Calculations on an N atom (in NH; bonded to H, and to O of the surface; donating an H bond to O) of reacted atomic N (turned into NH (with H from the slab, on O)) on hydroxylated α-Al2O3(0001), with 15.3 bridging OH per nm² (coverage 0.73 per nm²) with r2SCAN ΔSCF on r2SCAN+rVV10 geometries (remark: its lab check passed, but had no case like this; other products may be lower; less sure, as electrons probably drifted into a level that the hole pulls down; about the mean of a spin-split line) yield a N 1s BE (vs. E_vac of the adsorbate-free surface, one-point calibration to experiment) of 403.72 eV.
With LAK on r2SCAN geometries, we obtain for an H atom (neighbours Ga at 1.90 Å (which has 4 O), In at 1.95 Å (4 O), In at 2.43 Å (5 O); nearest O at 2.47 and 2.51 Å) at an O vacancy holding one H (charge +1; as H on metal; the missing O was bonded to 2 In and 1 Ga; nearest metals Ga at 2.0 Å, In at 2.1 Å, In at 2.2 Å, In at 3.4 Å and In at 3.6 Å) in amorphous In-Ga oxide (In:Ga = 2:1) (remark: such values missed their lab check, which had only other elements; a learned potential made the glass; includes a lasting rearrangement of the glass) a ²H quadrupole coupling C_Q (eQV_zz/h) of 0.030 MHz and an EFG asymmetry parameter η of 0.86.
Calculations on the reaction Si-O + H2S → Si-SH + H-O of one molecule with one Si-O bond in amorphous organosilica (SiCOH) with a quarter of its siloxane linkages replaced by Si-CH₂-Si (represented by Si₃₂C₁₆O₄₈H₃₂) (single typical site: bond length 1.63 Å, Si under attack with 4 O neighbors, departing O with 2 Si neighbors and a bond angle of 144°) with PBE0-D3(BJ) on r2SCAN+rVV10 geometries (remark: not checked against measurements; the glass is a bond-switching model) yield a relative energy ΔE of the reactant complex (free gas + empty glass = 0) of -0.52 eV.
Calculations on a W_{Al} center in wurtzite aluminium nitride (spin state with total moment 4 μB for defect charge -1 and 5 μB for defect charge -2) with HSE06 + one-dimensional multiphonon theory (remark: the carrier changes its orbital on the way; such values missed their lab check badly, and real capture can be far faster) yield a direct multiphonon electron capture cross-section at 300 K, charge state -1 of 1.7e-18 cm², a direct multiphonon electron capture cross-section at 150 K, charge state -1 of 7.1e-20 cm², a direct multiphonon electron capture cross-section at 450 K, charge state -1 of 6.7e-18 cm², an electron capture coefficient C_n at 300 K by direct multiphonon capture, initial charge state -1 of 3.6e-11 cm³/s and an activation energy of the electron capture cross-section near 300 K, charge state -1 of 0.10 eV.
Calculations on Tl-doped InGaZnO₄ (R3m, 6.25% of Ga sites, 7.7×10²⁰ cm⁻³) (crystalline, Ga and Zn in distinct layers, ordered neutral dopants, lattice constants fixed at pristine r2SCAN values, SOC neglected) with r2SCAN meta-GGA (remark: the same calculation in HSE06 missed its lab check) yield a computed doping-induced change in the separation of the host-like conduction and valence band edges of -0.117 eV.
Calculations on Re on Sn's site in rutile SnO2 (net spin 1 μB at charge +2 and 2 μB at charge +1) with DD-r2SCAN (remark: such values missed their lab check) yield a FWHM at 0 K of the luminescence from electron capture by a centre of charge +2 of 0.52 eV and an emission linewidth at 0 K for hole capture by the +1 charge state of 0.54 eV.
With r2SCAN meta-GGA, we obtain for O on N's site next to a vacancy of Ga in wurtzite GaN [P63mc] (net spin 1 μB at charge -1 and 0 μB at charge -2) (remark: such values missed their lab check) a reorganization energy in charge state -1, from the optimized geometry of charge state -2 of 0.33 eV, a dimensionless Huang–Rhys coupling constant S for the defect relaxing in charge state -1 from its charge -2 geometry of 7.4, a 1D effective phonon energy ħΩ, charge -1, -1/-2 CCD of 32 meV, a reorganization energy in charge state -2, from the optimized geometry of charge state -1 of 0.51 eV, a dimensionless Huang–Rhys coupling constant S for the defect relaxing in charge state -2 from its charge -1 geometry of 11 and a 1D effective phonon energy ħΩ, charge -2, -1/-2 CCD of 39 meV.
With PBEsol with a finer k-mesh on r2SCAN+rVV10 geometries, we obtain for a zero-bias MIM junction of FE HfO₂(001) (Pca2_1) with W(110) on both sides (8 cation planes thick, bcc W strained to fit the film, abrupt single-domain model, polarization counted from cubic fluorite, with 1/2 O added and 1/2 H added for each outermost cation at its top interface, at the bottom electrode) (remark: the same calculation in r2SCAN+rVV10 missed its lab check; includes any change in the interface's bonding) a Φ_n(P away from electrode) − Φ_n(P toward electrode) of -0.52 eV.
Calculations on N-on-O substitution close to the Al₂O₃/GaN(0001) heterointerface (amorphous Al₂O₃ on GaN(0001̄) (N face), interface no. 2, 1.8 Å from the interface into the Al₂O₃, site with 3 Al nearest neighbours) with HSE06 hybrid DFT (remark: one site in one model) yield a net magnetic moment (spin only) in charge state +1 of 0.00 Bohr magnetons, a nearest-neighbour distance of the N atom (N–O), q = +1 of 1.526 Å and an IAO charge of the N atom, charge state +1 of -0.69 e.
With optB86b-vdW, we obtain for a bilayer of α-In2Se3-type In2Te3 (fourfold side down) on α-In2Se3-type In2Te3 (fourfold side up) sliding from AcBbA BcCaB to AcBbA CaAbC stacking (sites lettered from the bottom, anions in capitals) (remark: not checked against measurements; a layer's own planes slip at some shifts, so it may keep its form only by symmetry; sensitive to the choice of valence shells) a Frenkel-Kontorova shear soliton energy of 0.622 eV/nm, a tensile domain wall energy (Frenkel-Kontorova model) of 1.148 eV/nm and a domain wall (DW) width (tensile type, Frenkel-Kontorova estimate) of 5.68 nm.
With r2SCAN meta-GGA, we obtain for an ordered alloy with beryllium at a site fraction x = 1/16 on the copper sublattice of copper (Cu) [Fm3̄m] (charge-neutral Cu₁₅Be supercell (Im-3m)) (remark: good to about 1 Å³) a (V_alloy − V_host) per Be atom of -2.9 Å3.
With r2SCAN ΔSCF on r2SCAN+rVV10 geometries, we obtain for a C atom (bonded to 2 C and O) of intact adsorbed hexafluoroacetylacetone (enol) on bare (010) β-Ga₂O₃ (surface coverage 0.73 nm⁻²) (remark: not checked against measurements; the surface is metastable, as it has a lower form; at best metastable, as a reacted form is lower; a bond of the surface opens) a relative C 1s binding energy (zero at C bonded to O and 2 C in Hhfac vapour, 1.31, 1.36 and 1.52 Å from the neighbouring heavy atoms) of -1.36 eV, an initial-state part of the C 1s shift (relative to C bonded to O and 2 C in gaseous Hhfac, 1.31, 1.36 and 1.52 Å from its heavy neighbours) of -0.22 eV and a final-state (screening) part of the C 1s shift (relative to C bonded to O and 2 C in gaseous Hhfac, 1.31, 1.36 and 1.52 Å from its heavy neighbours) of -1.14 eV.
Calculations on the gas-phase reaction MoO₂Cl₂ + CH₃CH₂OH → MoO₂(CH₃CH₂O)Cl + HCl with r2SCAN-D4//ωB97X-D3(BJ) (remark: the same calculation in ωB97M-V missed its lab check on activation energies) yield a ΔH‡(298 K) relative to separated reactants on the singlet surface of 9.6 kJ mol⁻¹.
Calculations on a C atom (bonded to H and 2 C, and to Ge of the surface) of intact adsorbed MgCp2 on bare Ge(100) in the p(2×2) buckled-dimer reconstruction (surface coverage 0.78 nm⁻²) with HSE06 ΔSCF on r2SCAN+rVV10 geometries (remark: its lab check passed, but had no case like this; partly dissociated, with a bond stretched by over 18%) yield a C 1s BE (vs. E_vac of the adsorbate-free surface, one-point calibration to experiment) of 289.28 eV.
With r2SCAN meta-GGA, we obtain for an O atom (bonded to 2 Ga and 1 Zn; 3.55 Å from the defect) at interstitial H (charge +1; as a hydroxyl; nearest metals Ga at 2.4 Å, Zn at 2.6 Å, In at 3.0 Å, Ga at 3.1 Å and Zn at 3.3 Å) in non-crystalline In–Ga–Zn oxide with [In]:[Ga]:[Zn] = 1:3:2 (remark: not checked against measurements; a learned potential made the glass; without the cell's charged background, about 0.2 eV higher per unit of positive charge; with the core hole its sign may differ) an O 1s BE shift (initial state only) vs. mean O BE of the defect-free film of -0.30 eV and a change in the atom's initial-state O 1s binding energy on introducing the defect of -0.05 eV.
With HSE06 hybrid DFT, we obtain for Zn on Hf's site in HfZrO4 [Pc] (net spin 1 μB at charge -1 and 0 μB at charge -2) (remark: one charge is never the lowest (negative U)) a (-/2-) defect level above the top of the valence band of 1.03 eV and a (-/2-) defect level below the bottom of the conduction band of 4.59 eV.
Calculations on the gas-phase oxidative addition Ru(Me-amd)2(CO) + Si2H6 → Ru(Me-amd)2(SiH3)2(CO) (Me-amd: N,N'-dimethylacetamidinate) with PBE0-D3(BJ)//ωB97X-D3(BJ) (remark: the same calculation in ωB97M-V missed its lab check on transition metals' reaction enthalpies; a species has a lower, rearranged form; the bond is only partly broken in the product) yield a ΔH_rxn at 298 K of -123.3 kJ mol⁻¹.
Calculations on a Sn_{P} center in zincblende gallium monophosphide [F4̄3m] (charge -1, atom: Ga with 3 P at 2.36 Å and 1 Sn at 2.50 Å, 2.5 Å from the defect) with HSE06 ΔSCF on r2SCAN geometries (remark: such values missed their lab check, which had only other elements; one k-point can split like atoms by about 0.3 eV) yield a binding-energy shift of the Ga 2p photoemission peak from its position in the defect-free material of -0.82 eV.
Calculations on a v_{In}-Zr_{In} pair in cubic indium sesquioxide (charge -1, spin 1/2, on the In site with 6 O at a mean 2.18 Å and the In site with 6 O at a mean 2.19 Å, about C1 symmetry, nucleus: Zr with 6 O at 1.97 to 2.26 Å, part of the defect, 5.37 Å from the atom with the most spin) with r2SCAN on HSE06 geometries (remark: this charge is never the stable one; the sign means little, as η is near 1) yield a quadrupolar coupling constant of ⁹¹Zr of 37.1 MHz.
Calculations on an In atom (bonded to 5 O; 3.39 Å from the defect) at an O vacancy holding one H (charge +1; as H on metal; the missing O was bonded to 1 In and 2 Ga; nearest metals Ga at 1.6 Å, In at 2.2 Å, Ga at 2.8 Å, In at 3.4 Å and Ga at 3.6 Å) in amorphous In-Ga oxide (In:Ga = 1:1) with HSE06 on r2SCAN geometries (remark: such values missed their lab check, which had only other elements; a learned potential made the glass; includes a lasting rearrangement of the glass) yield a ¹¹⁵In nuclear quadrupole coupling constant (C_Q) of 247 MHz.
Calculations on an O atom (bonded to 1 Ga and 2 Zn; 1.73 Å from the defect) at interstitial H (charge -1; as a hydroxyl; nearest metals Zn at 2.2 Å, Zn at 2.3 Å, Ga at 2.4 Å, Ga at 2.5 Å and Zn at 2.6 Å) in amorphous Ga-Zn oxide (Ga:Zn = 1:1) with r2SCAN meta-GGA (remark: not checked against measurements; a learned potential made the glass; metals trap two of the electrons; includes a lasting rearrangement of the glass; without the cell's charged background, about 0.2 eV higher per unit of positive charge; with the core hole its sign may differ) yield an O 1s BE shift (initial state only) vs. mean O BE of the defect-free film of 0.13 eV and a change in the atom's initial-state O 1s binding energy on introducing the defect of 0.52 eV.
With r2SCAN meta-GGA, we obtain for an O atom (bonded to 1 In, 1 Ga and 1 Zn; 2.57 Å from the defect) at an O vacancy holding two H (charge 0; as two H on metals; the missing O was bonded to 3 In and 1 Ga; nearest metals Ga at 1.9 Å, In at 2.3 Å, In at 2.4 Å, In at 2.8 Å and Zn at 3.3 Å) in a-InGaZnO₄ at a low density of 5.53 g/cm³ (remark: not checked against measurements; a learned potential made the glass; includes a lasting rearrangement of the glass; with the core hole its sign may differ) an O 1s BE shift (initial state only) vs. mean O BE of the defect-free film of -0.37 eV and a change in the atom's initial-state O 1s binding energy on introducing the defect of 0.06 eV.
With TASK on r2SCAN geometries, we obtain for cubic ZnS (F-43m) with a 6.25% Ga fraction on the Zn sublattice (1.6×10²¹ cm⁻³) (periodic dopants in charge state q = 0, undoped lattice parameters from r2SCAN, w/o SOC) (remark: not checked against measurements; the conduction band edge is ill-defined) a shift of the lowest majority-spin component of the split CBM relative to the undoped CBM of -1.158 eV, a spectral weight of the lowest sublevel of the split conduction band edge (majority spin) of 34 %, a shift of the second-lowest majority-spin component of the split CBM relative to the undoped CBM of 0.313 eV and a majority-spin spectral weight of the second-lowest split conduction-band-edge level of 64 %.
With HSE06 on r2SCAN geometries, we obtain for an O atom (bonded to 2 In and 2 Ga; 3.25 Å from the defect) at an O vacancy (charge 0; the missing O was bonded to 1 In and 2 Ga; nearest metals In at 1.7 Å, Ga at 1.8 Å, Ga at 2.8 Å, Ga at 3.1 Å and In at 3.3 Å) in amorphous oxide of In and Ga in the atomic ratio 1:2 (remark: such values missed their lab check; a learned potential made the glass; includes a lasting rearrangement of the glass) a ¹⁷O quadrupole coupling C_Q (eQV_zz/h) of -2.85 MHz.
With LAK on r2SCAN geometries, we obtain for BAs (F-43m) at 3.12% S occupancy of the As site (1.1×10²¹ S atoms per cm³) (periodic dopants in charge state q = 0, undoped lattice parameters from r2SCAN, w/o SOC) (remark: the same calculation in HSE06 missed its lab check) a Fermi energy referenced to the VBM of 1.956 eV, an electron optical mass of 0.408 m_0 and an intraband plasma frequency of 1.96 eV.
With ωB97M-V/SMD//B3LYP-D4 with 12 explicit outer waters, we obtain for the aqueous equilibrium [Cu(C3H4N2)2]⁺ + C3H4N2 ⇌ [Cu(C3H4N2)3]⁺ (ligand, in any protonation state: imidazole) (remark: this method missed its lab check; the method's mean absolute error on like measurements is 2.5 log units) a log K for binding at 25 °C of 2.3 and a ΔG°_rxn(25 °C) of -13.3 kJ mol⁻¹.
With HSE06 ΔSCF on r2SCAN+rVV10 geometries, we obtain for a surface Hf atom (bonded to 6 O, and to O of the adsorbate; 1.1 Å below the adsorbate-free surface's top heavy atom) beside intact adsorbed H2O on clean (001) face of HfO₂ in the monoclinic phase (surface coverage 0.95 nm⁻²) (remark: its lab check passed, but had no case like this; the surface is metastable, as it has a lower form; its calibration, in a metal, may not carry over; at best metastable, as a reacted form is lower; less sure for a transition metal in a compound) a Hf 4f7/2 BE (vs. E_vac of the adsorbate-free surface, one-point calibration to experiment) of 22.25 eV.
Calculations on N on O's site next to N on O's site in anatase TiO2 [I41/amd] (charge +1, spin 1/2, about Cs symmetry, nucleus: Ti with 4 O at 1.84 to 1.93 Å and 2 N at 1.90 to 2.23 Å, 2.23 Å from the atom with the most spin) with DD-PBE0 on HSE06 geometries (remark: this charge is never the stable one) yield a spin density integrated over the atom's Voronoi cell of 0.010 electrons.
With r2SCAN molecular dynamics, we obtain for the recoil ejection of Cl from the surface of aluminum (110) (clean starting surface, added chlorine coverage 4.4 nm⁻²) (Cl knocked outward at 0° to the surface normal, no atom higher, 1 Cl-Al bond to the substrate, 0.90 nm² supercell at 0 K) (remark: this method missed its lab check on differences between elements' cohesive energies; from the kinematics of one elastic head-on hit from behind, so not a sputtering threshold) a He ion energy required to give the threshold recoil in a head-on elastic collision of 13.6 eV, a Ne ion energy required to give the threshold recoil in a head-on elastic collision of 5.36 eV, an Ar ion energy required to give the threshold recoil in a head-on elastic collision of 4.97 eV, a Kr ion energy required to give the threshold recoil in a head-on elastic collision of 5.93 eV, a Xe ion energy required to give the threshold recoil in a head-on elastic collision of 7.40 eV and an incident e⁻ energy at the onset of ejection by direct momentum transfer of 74.6 keV.
Calculations on Ag on Si's site in zinc-blende SiGe [F-43m] (an ordered alloy, charge -2, spin 1/2, about C1 symmetry, nucleus: Ge with 3 Si at 2.36 to 2.40 Å and 1 Ag at 2.46 Å, 3.93 Å from the atom with the most spin) with PBEsol on HSE06 geometries (remark: the isotropic part lacks core polarization) yield an isotropic component of the germanium-73 hyperfine tensor of -23.7 MHz and an anisotropic ⁷³Ge hyperfine coupling constant b (A∥ = a + 2b) of -4.17 MHz.
With r2SCAN meta-GGA, we obtain for substitutional zinc (Zn_Al) near the interface in an amorphous Al₂O₃-on-InGaZnO₄ stack, both layers amorphous (2.0 Å into the amorphous Al2O3 from interface 2, at a site bonded to 4 O, Fermi level at the VBM of amorphous InGaZnO4, against hcp Zn and fcc Al) (remark: one site in one model; not checked against measurements) an E^f (q = 0) of 6.25 eV and an E^f (q = -1) of 6.49 eV.
With rev-vdW-DF2//r2SCAN+rVV10, we obtain for the etch step (*Si)(*SiH)2SiH + NF2(g) → (*Si)(*SiH)2Si• + NHF2(g) (NF2• taking H) on hydrogen-terminated silicon (110) with one Si-H bond per top-layer atom (simulation box with 1.25 nm² in-plane area) (remark: not checked against measurements) an E_ads of the reactant (negative if bound) of -0.11 eV, a ΔE (separated reactants → separated products) of 0.14 eV, an E(adsorbed products) − E(separated reactants) of -0.11 eV and an E_des of the gaseous product of 0.25 eV.